First-principles data

Calculations on an O atom (bonded to 4 In; 3.05 Å from the defect) (the lower in coupling of 2 such) at an O vacancy holding two H (charge +2; as one H on metal and a hydroxyl; the missing O was bonded to 3 In; nearest metals In at 1.8 Å, In at 2.2 Å, In at 2.3 Å, In at 3.7 Å and In at 3.7 Å) in amorphous In-Ga-O with In:Ga = 3:1 with HSE06 on r²SCAN geometries (remark: such values missed their lab check; a learned potential made the glass) yield a C_Q(¹⁷O) of -2.89 MHz.

With rev-vdW-DF2, we obtain for gaseous ZnCl2 in the saturated vapor over solid ZnCl2 (framework structure, space group Pna21, 4 formula units per primitive cell) (remark: this method missed its lab check on differences between like compounds; melting and decomposition are ignored; this functional's sublimation energies depend on the pseudopotentials) an amount fraction at the temperature at which the equilibrium vapour pressure is 1 Torr of 1.

With r2SCAN, we obtain for a Si dangling bond (backed by three Si, a centre of the Pb family) near the interface of SiO₂ on Si(110) (d = 0.9 Å into Si from interface 2, ε_F at E_V of Si, vs. H₂ molecules) (remark: one site in one model; not checked against measurements) a defect formation energy at charge +1, measured from the H-passivated configuration of the site of 1.06 eV, a defect formation energy at charge 0, measured from the H-passivated configuration of the site of 0.99 eV and a defect formation energy at charge -1, measured from the H-passivated configuration of the site of 1.87 eV.

With transition-state theory on optB88-vdW//r²SCAN+rVV10, we obtain for the reaction Hf(NMe2)4 → C8H23HfN4* + H* (by C-H scission; Hf(NMe2)4 = tetrakis(dimethylamido)hafnium) at a full inhibitor layer of butyl(dimethylamino)dimethylsilane (bound by SiMe2(nBu)(NMe2) → SiC8H20N* + ½ H2; 1.3 per nm²), less one molecule per cell, on clean Cu(111) surface (1.48 nm² supercell, gas pressure 10 Pa) (remark: not checked against measurements; no path to this product was searched; with estimated vibrations) a log10 of the reverse rate constant in s⁻¹ at 250 °C of 10.4.

Calculations on cubic Ru₄LaSb₁₂ (Im3̄, cubic) (structure optimized with r2SCAN) with r²SCAN + Boltzmann transport with a constant relaxation time (remark: this method missed its lab check on Hall coefficients for a constant mean free path) yield a weak-field ordinary Hall coefficient at 295 K of 22.7 ×10⁻¹⁰ m³/C.

With ωB97X-D3(BJ), we obtain for gaseous Ru(EtCp)(CO)2 (name: dicarbonyl(ethylcyclopentadienyl)ruthenium) a min. Ru-C distance (centre to ligand) of 1.881 angstrom, a center-to-ligand d_max(Ru–C) of 2.276 angstrom, a C-Ru-C bond angle of 93 °, a smallest C-Ru-EtCp angle of 128 degrees and a largest C-Ru-EtCp angle of 130 degrees.

Calculations on the reaction O-H* + HfCp2Cl2 → O-Hf(C5H5)Cl2* + CpH (HfCp2Cl2 = dichlorobis(cyclopentadienyl)hafnium) on amorphous SiO₂ surface bearing 4.1 OH groups per nm² (1.45 nm² supercell, gas pressure 10 Pa) with transition-state theory on rev-vdW-DF2//r²SCAN+rVV10 (remark: this method missed its lab check on sticking probabilities; a higher saddle may lie on the way; includes a surface proton's move; one patch of a glass that a learned potential made; the adsorbed and transition states count from slightly different forms of the surface; the slab has a lower form; with estimated vibrations) yield a common logarithm of the net per-site reaction rate in s⁻¹ at 150 °C, competition from other reactions ignored of -5.1, a common logarithm of the net per-site reaction rate in s⁻¹ at 250 °C, competition from other reactions ignored of -4.7, a common logarithm of the net per-site reaction rate in s⁻¹ at 350 °C, competition from other reactions ignored of -4.5 and a common logarithm of the net per-site reaction rate in s⁻¹ at 450 °C, competition from other reactions ignored of -4.3.

Calculations on Ta5N6 (P63/mcm) (r2SCAN structure) with HSE06 yield a specific Sharvin conductance, (0001) plane of 0.485 ×10¹⁵ S/m², a specific Sharvin conductance, (101̄0) plane of 0.359 ×10¹⁵ S/m², a specific Sharvin conductance, (112̄0) plane of 0.356 ×10¹⁵ S/m² and a specific Sharvin conductance, (101̄1) plane of 0.395 ×10¹⁵ S/m².

Calculations on the chain-breaking step C6* → CCCC* + C2* on the Si-terminated CoSi₂(111) slab (chain-C6: a chain of bare carbon atoms) with r²SCAN+rVV10//rev-vdW-DF2 (remark: the same calculation in rev-vdW-DF2 missed its lab check; the surface itself rearranges) yield an E_a from the adsorbed reactant of 1.24 eV.

With transition-state theory on rev-vdW-DF2//r²SCAN+rVV10 (no better than guessing on published processes), we obtain for the initial uptake of tricarbonyl(trimethylenemethane)ruthenium after the inhibitor (dimethylamino)trimethylsilane (100 Pa; a layer with a one-molecule gap in each cell wherever it stays) on bare Ru(0001) versus amorphous Si2N2O with 1.7 NH2, 3.4 OH and 3.4 NH per nm² (precursor supplied at 10 Pa) (remark: this method missed its lab check on sticking probabilities; first steps on ideal surfaces, not a film's selectivity; one patch of a glass that a learned potential made; the slab has a lower form; this approach missed its lab check on selectivity; uptake on Ru(0001) may be too high; uptake on Si2N2O may be too low) a log10 of the uptake rate ratio of Ru(0001) to Si₂N₂O at 150 °C of 21.7, a log10 of the uptake rate ratio of Ru(0001) to Si₂N₂O at 250 °C of 18.3 and a log10 of the uptake rate ratio of Ru(0001) to Si₂N₂O at 350 °C of 15.9.

Calculations on the cleavage of the Ga–O bond in the Ga(OH)₂(H₂O)–OIn(OH)₂(H₂O) cluster (a model of In, Ga, Zn or Sn oxide, e.g. IGZO or ITO) by aqueous H₃PO₄ (extra explicit waters: 3, etchant: 1 M, path: new group binds to the metal first) with PBE0-D3(BJ)/SMD//B3LYP-D4 (remark: this method missed its lab check; includes the metal's uptake of water; the metal may hold too few waters; forms with a further bridge, which can be much lower, were left out) yield a ΔG of the reactant complex vs. separated reactants (25 °C) of -64.0 kJ mol⁻¹, a ΔG‡(TS1) vs. separated reactants (Ga–O formation + H transfer, 25 °C) of -46.6 kJ mol⁻¹, a Gibbs free energy of the intermediate (bond intact, new non-water ligand on the metal) relative to the separated reactants at 25 °C of -83.5 kJ mol⁻¹, a Gibbs free energy of TS2 (Ga–O bond cleavage) relative to the separated reactants at 25 °C of -32.4 kJ mol⁻¹ and a ΔG of the product complex vs. separated reactants (25 °C) of -69.4 kJ mol⁻¹.

Calculations on a La substitutional on Si in 4H-SiC (4H polytype, quasicubic silicon site, -1 charge state, defect density 1 × 10²⁰ cm⁻³, relaxation time approximation at 300 K without phonon-electron scattering) with HSE06 (partly with r²SCAN force constants) + T-matrix and Boltzmann transport (remark: the same calculation in r2SCAN missed its lab check on dopants that give free carriers; the defect's scattering is probably a little low; from a small supercell, whose images affect the defect strongly) yield a cut-off frequency below which phonon modes account for 50% of the lattice heat conduction of 5.6 THz and a phonon mean free path (MFP) at which cumulative κ reaches 50% of the total of 94 nm.